DFT results

Crystal, System, Method, Remark, "Adsorption energy, defined as E(adsorbate/surface) − E(surface) − E(free adsorbate) [eV]"
α-quartz SiO2(0001) with 9.7 F per nm² and adsorbed HCl, "molecular adsorption, coverage 0.70 nm⁻²", RPA@PBEsol//r²SCAN+rVV10, not checked against measurements, -0.13